tetragonal Rb₂ZnCl₄ in I4/mmm / r²SCAN+D3(BJ)-ATM / calculated Eg^dir: 4.285 eV
trigonal ScSnIO₆ in P312 / HSE / calculated Eg^dir: 2.246 eV